Computed values

compound & space group & method & shear modulus [GPa] & Young's modulus [GPa] \\
\hline
MgCuSn & F-43m & r2SCAN meta-GGA & 41 & 104 \\